Q: What does TASK give for the nitrogen-vacancy–fluorine complex near the interface of SiO2-capped polar GaN (5.9 Å deep in GaN, interface 2, N-face (000-1) GaN/SiO2) (remark: one site in one model; the same calculation in HSE06 missed its lab check)?
A: The E_t − E_v (+2/0), GaN is 2.40 eV.